DFT results

r2SCAN run on NaAu3ZrTe4 (space group P-43m), neutral Au-on-Na antisite, 36-atom cell, from the pure elements finished: formation enthalpy = 2.27 eV
TM run on PdSe2 (palladium diselenide) (space group Pbca, No. 61), Ir-for-Pd substitution (Ir_Pd), 1/8 substitution (remark: doubtful: it includes the strain energy of another functional's geometry) finished: substitution energy = -0.07 eV
HSE12s run on PdLaGeP (space group P4/nmm, No. 129), (100)-oriented surface, 6.2 Å slab finished: computed band-gap energy = 0.00 eV
r2SCAN+rVV10 run on CrV (space group Fd-3m, No. 227) finished: mean atomic volume = 12.1 A^3/atom
HSE06 run on Sc2RuAl3 (space group P63/mmc) finished: DOS within ~0.4 eV of EF = 0.446 states/eV per atom
LDA run on BaPd2InGe (space group P4/nmm), (100) surface, 4.5 Å film (remark: doubtful: it includes the strain energy of another functional's geometry) finished: surface energy = 0.95 J m-2
TASK run on CdHgS2, (100) film, about 10 Å thick ({110} on the underlying cubic axes), with Te for the outermost S finished: electron affinity (EA) = 3.59 eV
PET-OMAD-S (machine-learned potential) run on ZnY6Te3S2 (space group C2/m, No. 12), neutral Te-on-Y antisite defect (Te_Y) (site 2 of 2), 36-atom cell, chemical potentials of the pure elements finished: formation enthalpy = 2.08 eV
revTPSS run on cubic monocalcium silicate perovskite (space group Pm-3m, No. 221), Pd-for-Ca substitution (Pd_Ca), with 25% palladium finished: net magnetic moment of the simulation cell (spin only) = 2 μB, maximum spin magnetic moment on a single atom = 1.261 μB
r2SCAN run on Hg4Mg2S2TeSe3 (space group P1, No. 1) finished: formation energy from the elements = -0.62 eV/atom
SevenNet-0 (machine-learned potential) run on Pd5Co3 (space group P4/mmm, No. 123) finished: modulus of rigidity (Hill average) = 57.05 GPa, polycrystalline Young's modulus (Hill) = 153.6 GPa, c11 = 289.9 GPa, c12 = 58.48 GPa, c13 = 145.9 GPa, c33 = 213.5 GPa
r2SCAN+D3(BJ) run on SbAt3 (space group R-3, No. 148) finished: mean atomic volume = 44.2 A^3/atom